## HfO2 (Pca21), Ta on Hf's site, charge -2, spin 1/2, about C1 symmetry, nucleus: Hf with 7 O at 2.04 to 2.24 Å, 3.38 Å from the atom with the most spin
DD-PBE0 on HSE06 geometries results
remark: this charge is never the stable one; the electron may be partly the host's own
atomic spin population (Voronoi partitioning): 0.009 electrons